r2SCAN gives Ca2Al2SiO7 [P21] a D_calc of 3.06 g/cm3, a formation energy ΔEcp relative to the most competing phases of -1 meV/atom and an E_coh per atom of 6.31 eV per atom. As measured, Ca2Al2SiO7 (P-421m) has a density of 3.04 g/cm³.
r2SCAN+rVV10 gives ordered Sn0.1Ge0.1Si0.8 [I-4] a D_calc of 3.22 g/cm3, a formation energy ΔEcp relative to the most competing phases of 41 meV/atom and an E_coh per atom of 4.56 eV per atom.
r2SCAN predicts that CaGdPt2 [P4/mmm] has a D_calc of 11.36 g/cm3, a formation energy ΔEcp relative to the most competing phases of 33 meV/atom, an E_coh per atom of 5.47 eV per atom and a total DOS at the Fermi energy of 0.38 per eV per atom.
r2SCAN predicts that FeMoN2 [P63mc] has a D_calc of 7.70 g/cm3, a formation energy ΔEcp relative to the most competing phases of -10 meV/atom, an E_coh per atom of 5.37 eV per atom and a total DOS at the Fermi energy of 0.08 per eV per atom.
r2SCAN gives Tl2GeO3 [Aem2] a D_calc of 7.74 g/cm3 and an E_coh per atom of 4.08 eV per atom.
r2SCAN gives La4HfIr3O14 [R-3m] a D_calc of 8.63 g/cm3, a formation energy ΔEcp relative to the most competing phases of 36 meV/atom, an E_coh per atom of 6.38 eV per atom and a total DOS at the Fermi energy of 0.16 per eV per atom.
r2SCAN+rVV10 gives Na3AuGe5 [P-62m] a D_calc of 5.89 g/cm3, a formation energy ΔEcp relative to the most competing phases of 124 meV/atom, an E_coh per atom of 3.13 eV per atom and a total DOS at the Fermi energy of 0.28 per eV per atom.
r2SCAN gives Na7EuBe8SiO4(AsO4)7 [I-4] a D_calc of 3.53 g/cm3, a formation energy ΔEcp relative to the most competing phases of 23 meV/atom and an E_coh per atom of 4.99 eV per atom.
r2SCAN+U gives CoVO4 [C2/m] a D_calc of 4.43 g/cm3 and a formation energy ΔEcp relative to the most competing phases of 55 meV/atom.
r2SCAN+rVV10 gives Be(BH4)F [Cmc21] a D_calc of 1.10 g/cm3, a formation energy ΔEcp relative to the most competing phases of 33 meV/atom and an E_coh per atom of 3.73 eV per atom.
rev-vdW-DF2 predicts that Ga8SbBr8Cl7 [P1] has a D_calc of 3.56 g/cm3.
r2SCAN gives SiC [R3m] a D_calc of 3.16 g/cm3, a formation energy ΔEcp relative to the most competing phases of 132 meV/atom and an E_coh per atom of 6.30 eV per atom. In experiments on SiC (hexagonal or cubic), the density is 3.217 g/cm³. In experiments on SiC (β, F-43m), the cohesive energy is 300 kcal/mol, or 6.5 eV per atom.
r2SCAN gives TaFeCo [Imma] a D_calc of 12.53 g/cm3, a formation energy ΔEcp relative to the most competing phases of 87 meV/atom, an E_coh per atom of 5.87 eV per atom and a total DOS at the Fermi energy of 1.13 per eV per atom.
r2SCAN predicts that AuHf30C15PBr29 [Cm] has a D_calc of 8.28 g/cm3, a formation energy ΔEcp relative to the most competing phases of 38 meV/atom, an E_coh per atom of 5.93 eV per atom and a total DOS at the Fermi energy of 0.11 per eV per atom.
r2SCAN predicts that LiV6Cu7 [C2/m] has a D_calc of 7.15 g/cm3, a formation energy ΔEcp relative to the most competing phases of 38 meV/atom, an E_coh per atom of 4.03 eV per atom and a total DOS at the Fermi energy of 0.56 per eV per atom.
r2SCAN gives Tc7CN2 [P-6m2] a D_calc of 10.48 g/cm3, a formation energy ΔEcp relative to the most competing phases of -4 meV/atom, an E_coh per atom of 6.28 eV per atom and a total DOS at the Fermi energy of 0.37 per eV per atom.
r2SCAN gives Ti5MoGa3 [P63/mcm] a D_calc of 6.38 g/cm3, a formation energy ΔEcp relative to the most competing phases of 52 meV/atom, an E_coh per atom of 4.61 eV per atom and a total DOS at the Fermi energy of 0.63 per eV per atom.
r2SCAN+rVV10 gives Rb2PbSe3 [C2/m] a D_calc of 4.62 g/cm3 and an E_coh per atom of 3.03 eV per atom.
r2SCAN+rVV10 gives CsTa9Te16 [P-3m1] a D_calc of 7.97 g/cm3, a formation energy ΔEcp relative to the most competing phases of 45 meV/atom, an E_coh per atom of 4.90 eV per atom and a total DOS at the Fermi energy of 0.26 per eV per atom.
r2SCAN gives K4CuCl5 [P21/m] a D_calc of 2.23 g/cm3, a formation energy ΔEcp relative to the most competing phases of 29 meV/atom and an E_coh per atom of 3.26 eV per atom.
r2SCAN gives Ba4Hf3O10 [I4/mmm] a D_calc of 7.86 g/cm3, a formation energy ΔEcp relative to the most competing phases of 0 meV/atom and an E_coh per atom of 6.83 eV per atom.
r2SCAN+rVV10 gives MoGa31Sn8Sb16Te8 [Cm] a D_calc of 5.53 g/cm3, a formation energy ΔEcp relative to the most competing phases of 78 meV/atom and an E_coh per atom of 3.15 eV per atom.
r2SCAN predicts that CeBiHf10O24 [P1] (spin polarization neglected) has a D_calc of 9.66 g/cm3 and an E_coh per atom of 7.36 eV per atom.
r2SCAN gives TiRh2Cu [P42/mmc] a D_calc of 9.80 g/cm3, a formation energy ΔEcp relative to the most competing phases of 23 meV/atom, an E_coh per atom of 5.43 eV per atom and a total DOS at the Fermi energy of 0.59 per eV per atom.
r2SCAN+rVV10 predicts that Cs3AgTe [Pnma] has a D_calc of 4.15 g/cm3, a formation energy ΔEcp relative to the most competing phases of 113 meV/atom and an E_coh per atom of 2.24 eV per atom.
r2SCAN predicts that Sr2TaN3 [C2/c] has a D_calc of 6.20 g/cm3, a formation energy ΔEcp relative to the most competing phases of -156 meV/atom and an E_coh per atom of 5.68 eV per atom.
r2SCAN gives Ni6Hg2Cd2Zn3Al2 [I4/mmm] a D_calc of 9.51 g/cm3, a formation energy ΔEcp relative to the most competing phases of 37 meV/atom, an E_coh per atom of 3.10 eV per atom and a total DOS at the Fermi energy of 0.42 per eV per atom.
r2SCAN gives SrCaRh4 [P-3m1] a D_calc of 8.18 g/cm3, a formation energy ΔEcp relative to the most competing phases of 11 meV/atom, an E_coh per atom of 4.62 eV per atom and a total DOS at the Fermi energy of 0.67 per eV per atom.
PBEsol gives SrGeO2 [P21/m] a D_calc of 4.43 g/cm3 and a formation energy ΔEcp relative to the most competing phases of 104 meV/atom.
r2SCAN+rVV10 predicts that KSn6Ge24MoTe32 [R3m] has a D_calc of 6.06 g/cm3, a formation energy ΔEcp relative to the most competing phases of 72 meV/atom and an E_coh per atom of 3.29 eV per atom.
r2SCAN gives Mn3Co4Si [I4/mmm] a D_calc of 7.97 g/cm3, a formation energy ΔEcp relative to the most competing phases of 39 meV/atom, an E_coh per atom of 4.44 eV per atom and a total DOS at the Fermi energy of 0.54 per eV per atom.
r2SCAN gives Bi2ZrO4Se [P4/mmm] a D_calc of 8.73 g/cm3, a formation energy ΔEcp relative to the most competing phases of 61 meV/atom and an E_coh per atom of 5.02 eV per atom.